Computed values

Crystal	Symmetry	Case	Theory	Remark	Lattice thermal conductivity within one 100 nm grain (a) [W/(m K)]	Lattice thermal conductivity within one 100 nm grain (b) [W/(m K)]	Lattice thermal conductivity within one 100 nm grain (c) [W/(m K)]
CaSbAsO6	P-31c	at 600 K	r2SCAN	-	5.5	5.5	2.1
Pt2SnSe6	C2/m	at 300 K	r²SCAN+rVV10	-	1.1	16	8.3
Sr2ScAlS5	Cmc21	at 300 K	r2SCAN	-	3.5	0.94	1.1
Al2TeSe4	I4/m	at 600 K	r²SCAN+rVV10	-	1.5	1.5	2.2
ZnScRhO4	Imma	at 300 K	r2SCAN	-	13	13	8.4
Cs4CdNi3F12	R-3m, #166	at 300 K	r²SCAN+U	-	1.2	1.2	1.6
SmB3O6	C2/c	at 300 K	r2SCAN	-	5.2	2.2	2.8
Ba2SiSe2S2	P2_1/m, #11	at 300 K	r²SCAN+rVV10	-	0.40	0.50	0.48
AgGa5Se4S4	P-42m	at 300 K	r2SCAN	-	2.5	2.5	0.50
NaAgO	I4/mmm, #139	at 300 K	r2SCAN	-	3.1	3.1	4.1
Sc2CF2	P-3m1, #164	at 600 K	r²SCAN+rVV10	-	5.6	5.6	2.4
Ca2InVO6	P2_1/c, #14	at 300 K	r2SCAN	-	2.8	2.7	2.9
Nb2PtSe2S4	C2/m, #12	at 600 K	r²SCAN+rVV10	metallic, and in good metals electrons carry most of the heat; the lattice part leaves out scattering by electrons, so may be too high	0.76	9.1	2.6
Ag5BS4	Pmmn, #59	at 300 K	r2SCAN	-	0.81	0.56	0.55
BaZnCl4	Pnna, #52	at 300 K	r²SCAN+rVV10	-	0.64	0.56	0.43
CaMg3Si4O12	C2	at 300 K	r2SCAN	-	3.5	2.9	6.8
Sr3CdPtO6	R-3c, #167	at 300 K	r2SCAN	-	2.7	2.7	4.3
BaY2ZnO5	Pnma, #62	at 300 K	r2SCAN	-	2.3	3.1	2.2
Sr3Ga3Ge2SbO14	P321, #150	at 600 K	r2SCAN	-	1.1	1.1	1.3
ordered Ba0.25Ca0.75Te	P6_3/mmc, #194	at 300 K	r²SCAN+rVV10	-	2.5	2.5	2.2
Mg2PdO4	Cmmm, #65	at 300 K	r2SCAN	-	9.4	6.8	32
Ba3MnRu2O9	P-3m1, #164	at 300 K	r²SCAN+U	-	3.5	3.5	3.2
Cu2HgSiSe2S2	Fmm2	at 300 K	r2SCAN	-	0.95	1.0	0.62
Ba2BiFeS5	Pnma, #62	at 600 K	r²SCAN+rVV10	-	0.63	0.76	0.58